DFT results

1. pyrite IrO2(111) surface: BEEF-vdW, on RPBE's structures H adsorption energy (BEEF-vdW) -0.88 eV, S adsorption energy (BEEF-vdW) -0.18 eV, hydrogen adsorption energy minus sulfur adsorption energy with the BEEF-vdW functional -0.70 eV
2. Ir3PtSn4(10-10) surface (P63/mmc), slab: large: BEEF-vdW, on RPBE's structures H adsorption energy (BEEF-vdW) -0.59 eV, S adsorption energy (BEEF-vdW) -1.05 eV, hydrogen adsorption energy minus sulfur adsorption energy with the BEEF-vdW functional 0.46 eV
3. MnCu3As2 (P4mm), (001) surface, slab: large: BEEF-vdW, on RPBE's structures H adsorption energy (BEEF-vdW) 0.38 eV, E_ads of CO (BEEF-vdW) -0.61 eV, BEEF-vdW adsorption energy difference E_ads(H) − E_ads(CO) 0.99 eV
4. NaCu4Cd2Ga5(100) surface (P4/mbm), slab: large: BEEF-vdW, on RPBE's structures (remark: relaxed again to a volume 10% larger than its try's) H adsorption energy (BEEF-vdW) 0.08 eV
5. Hf4Ge2N3 (P-3m1), (0001) surface, slab: large: BEEF-vdW, on RPBE's structures H adsorption energy (BEEF-vdW) -0.05 eV, E_ads of OH (BEEF-vdW) -0.07 eV, BEEF-vdW adsorption energy difference E_ads(H) − E_ads(OH) 0.02 eV
6. Zr2AgH3(001) surface (P4/nmm): BEEF-vdW, on RPBE's structures H adsorption energy (BEEF-vdW) -0.10 eV, N adsorption energy (BEEF-vdW) -0.58 eV, hydrogen adsorption energy minus nitrogen adsorption energy with the BEEF-vdW functional 0.48 eV
7. Pt4SnSi3(100) surface (P21), slab: large: BEEF-vdW, on RPBE's structures H adsorption energy (BEEF-vdW) -0.62 eV, E_ads of CO (BEEF-vdW) -0.41 eV, BEEF-vdW adsorption energy difference E_ads(H) − E_ads(CO) -0.21 eV
8. Hf3TiN4(01-18) surface (R-3m): BEEF-vdW, on RPBE's structures H adsorption energy (BEEF-vdW) -0.50 eV
9. Ta4Al2C3 (P-3m1), (0001) surface, slab: large: BEEF-vdW, on RPBE's structures H adsorption energy (BEEF-vdW) -0.74 eV, N adsorption energy (BEEF-vdW) -2.29 eV, hydrogen adsorption energy minus nitrogen adsorption energy with the BEEF-vdW functional 1.54 eV
10. Nb3Te4(10-10) surface (P63/m), slab: large: BEEF-vdW, on RPBE's structures H adsorption energy (BEEF-vdW) -0.86 eV, N adsorption energy (BEEF-vdW) -1.71 eV, hydrogen adsorption energy minus nitrogen adsorption energy with the BEEF-vdW functional 0.85 eV
11. VNiSi (Pnma), (210) surface, slab: large: BEEF-vdW, on RPBE's structures H adsorption energy (BEEF-vdW) -0.62 eV, N adsorption energy (BEEF-vdW) -1.11 eV, hydrogen adsorption energy minus nitrogen adsorption energy with the BEEF-vdW functional 0.49 eV
12. Pt2Si3(10-10) surface (P63/mmc), slab: large: BEEF-vdW, on RPBE's structures H adsorption energy (BEEF-vdW) -0.55 eV, E_ads of CO (BEEF-vdW) -0.58 eV, BEEF-vdW adsorption energy difference E_ads(H) − E_ads(CO) 0.03 eV